Calculated properties

formula & space group & case & method & remark & result \\
\hline
otherwise H-terminated Ge(110) & - & band of the Ge-H stretch of GeH bonded to three Ge (one mode per cell) beside the reacting site before the step SiH4(g) → SiH3* + H* (at two bonded surface atoms (bare Ge and bare Ge)), simulation cell of 1.4 nm² & rev-vdW-DF2 & - & harmonic wavenumber 1924 cm-1 \\
clean (0001) surface of ruthenium & - & band of the antisymmetric deformation of CH3 bonded to three Ru (2 modes per cell) at the reacting site after the step InMe3 → InMe2* + Me*, simulation cell of 1.0 nm² & r²SCAN+rVV10 & such values missed their lab check in r2SCAN+rVV10; the product may have lower forms & harmonic wavenumber (intensity-weighted mean) 1314 cm-1; harmonic wavenumber with D in place of H 954 cm-1 \\
hydroxyl-covered monoclinic HfO2(001) with 7.6 bridged OH groups per nm² & - & band of the antisymmetric Hf-O stretch of O bonded to two Hf and Mo (mixed with the Hf-O stretch of O bonded to two Hf and Mo; antisymmetric Mo-O stretch of O bonded to two Hf and Mo; the lower in wavenumber of 2 such; one mode per cell) at the reacting site after the step O-H* + O-MoO2Cl* → (O)2MoO2* + HCl (earlier: MoO2Cl2 binds at O-H and loses Cl as HCl), simulation cell of 1.1 nm² & rev-vdW-DF2 & such values missed their lab check in r2SCAN+rVV10; the product may have lower forms; less sure, as it couples to atoms that were held & harmonic wavenumber 548 cm-1 \\
amorphous SiO2 slab bearing 4.1 OH per square nanometer of surface & - & band of the antisymmetric Si-O stretch of OH bonded to Si (mixed with the bend of OH bonded to Si; one mode per cell) at the reacting site before the step O-H* + SiMe3Cl → O-SiMe3* + HCl, simulation cell of 1.5 nm² & rev-vdW-DF2 & such values missed their lab check in r2SCAN+rVV10; one small patch, and a learned potential made the glass & harmonic wavenumber 1006 cm-1 \\
otherwise H-covered Si(110) & - & gain peak (mostly the Ge-H stretch of GeH3 bonded to Si; the higher in wavenumber of 2 such) in the infrared difference spectrum (after less before, reacting groups only, field normal to the surface, 20 cm-1 line width) of the step Ge2H6(g) → GeH3* + GeH3* (at two top atoms that face each other across a trough (bare Si and bare Si)), 1.3 nm² cell & r²SCAN+rVV10 & the product may have lower forms & harmonic wavenumber 2155 cm-1 \\
alpha-Al2O3 & R-3c & Si on Al's site next to interstitial O, charge -1, C1 symmetry, local vibrational mode: the 2nd highest of 2, mostly of atoms other than the defect's Si and O & HSE06 at r²SCAN's lattice & its lab check passed, but had no case like this & harmonic wavenumber (80-site cell, one k-point) 966 cm-1 \\
zinc-blende SiGe & - & F–P complex (F_i–P_Si), an ordered alloy, charge 0, Cs symmetry, local vibrational mode: the 7th highest of 7, in a phonon gap & DFT (r2SCAN) & its lab check passed, but had no case like this & harmonic wavenumber 261 cm-1 \\
2H-WSe2 & P63/mmc & Cl on Se's site next to N on Se's site, 2H polytype, at the measured lattice, charge 0, C3v symmetry, local vibrational mode: the 3rd highest of 3, mostly of atoms other than the defect's N and Cl, in a phonon gap & hybrid DFT (HSE06) & its lab check passed, but had no case like this & harmonic wavenumber 174 cm-1 \\
clean (111) surface of rhodium & - & band of the antisymmetric N-H stretch of NH2 bonded to N and Rh (one mode per cell) at the reacting site after the step N2H4 → NHNH2* + H* (N2H4 dissociates at a bond to H), simulation cell of 1.0 nm² & r²SCAN+rVV10 & such values missed their lab check in r2SCAN+rVV10; the product may have lower forms & harmonic wavenumber 3460 cm-1; anharmonic wavenumber (Morse estimate) 3289 cm-1; harmonic wavenumber with D in place of H 2559 cm-1 \\
β-Si3N4(0001) with NH2 and NH coverages of 6.0 and 6.0 nm⁻² & - & band of the C-C stretch of CH3 bonded to C (mixed with the N-C stretch of CH3 bonded to N; the higher in wavenumber of 2 such; 2 modes per cell) at the reacting site before the step N-Hf(NH2)(NEtMe)2* + NH3 → N-Hf(NH2)2(NEtMe)* + HNEtMe (earlier: Hf(NEtMe)4 binds at N-H and loses NEtMe as HNEtMe, then NH3 replaces the grafted group's NEtMe with NH2, releasing HNEtMe), simulation cell of 1.5 nm² & r²SCAN+rVV10 & such values missed their lab check in r2SCAN+rVV10 & harmonic wavenumber (intensity-weighted mean) 1049 cm-1 \\
amorphous InGaZnO4 slab bearing 6.9 OH per square nanometer of surface & - & loss peak (mostly the antisymmetric deformation of CH3 bonded to Ga) in the infrared difference spectrum (after less before, reacting groups only, field normal to the surface, 20 cm-1 line width) of the step O-GaMe2* + H2O → O-GaMe(OH)* + CH4 (earlier: GaMe3 binds at O-H and loses Me as CH4), simulation cell of 1.2 nm² & r²SCAN+rVV10 & such values missed their lab check in r2SCAN+rVV10; one small patch, and a learned potential made the glass; the product may have lower forms & harmonic wavenumber 1447 cm-1 \\
hexagonal La2O3 & - & Si–N complex (Si_La–N_O), charge +3, at a 4-fold site of O, C1 symmetry, local vibrational mode: the 2nd highest of 5 & DFT (r2SCAN) & its lab check passed, but had no case like this & harmonic wavenumber 930 cm-1; harmonic wavenumber (³⁰Si in place of ²⁸Si at the defect's Si) 916 cm-1 \\
4H-SiC & P63mc & B on Si's site next to O on C's site, 4H polytype, charge 0, Cs symmetry, local vibrational mode: the only one, mostly of atoms other than the defect's B and O, in a phonon gap & PBEsol at r²SCAN's lattice & its lab check passed, but had no case like this & harmonic wavenumber 707 cm-1 \\
ZnO & - & S–Cu complex (S_O–Cu_Zn), charge +2, C1 symmetry, further mode above the host's phonon bands: the only one, largest on an O with 1 Cu and 3 Zn as neighbours & DFT (r2SCAN) & - & harmonic wavenumber 653 cm-1 \\
AlAs & - & O–Be complex (O_As–Be_Al), charge 0, C3v symmetry, local vibrational mode: the 2nd highest of 7, 2-fold degenerate & RPBE at r²SCAN's lattice & - & harmonic wavenumber (64-site cell, one k-point) 460 cm-1 \\
wurtzite GaN & P63mc & Na on Ga's site, charge -1, Cs but nearly C3v symmetry, local vibrational mode: the 4th highest of 8, mostly of atoms other than the defect's Na & DFT (r2SCAN) & a nearby empty level may soften the modes too much; may lie within the host's longitudinal optical band & harmonic wavenumber 750 cm-1 \\
clean (110) surface of molybdenum & - & gain peak (mostly the bend of CH bonded to two C and N) in the infrared difference spectrum (after less before, reacting groups only, field normal to the surface, 20 cm-1 line width) of the step SiH3(NiPr2) → SiH3* + NiPr2*, simulation cell of 1.1 nm² & r²SCAN+rVV10 & such values missed their lab check in r2SCAN+rVV10; the product may have lower forms & harmonic wavenumber 1334 cm-1 \\